monoclinic RbAg3GeS4 [P21/m, monoclinic] / r2SCAN+rVV10 / volume 24.5 Å³ per atom
Nb2B [I4/mcm] / r²SCAN / volume 13.7 Å³ per atom
Ca3Ni7Si2 [R-3m] / r²SCAN / volume 14.6 Å³ per atom
hexagonal Ta3AsTe3 [P63/m, hexagonal] / r²SCAN / volume 23.9 Å³ per atom
tetragonal Sc4PdIn3 [P4/mmm, tetragonal] / r²SCAN / volume 21.3 Å³ per atom
CeAgP4O12 [P21/c] / r2SCAN+U / volume 13.4 Å³ per atom
triclinic Ti3Pd6Sn [P-1, triclinic] / r²SCAN / volume 15.7 Å³ per atom
rhombohedral BiCu3Se3 [R-3, rhombohedral] / r²SCAN / volume 21.0 Å³ per atom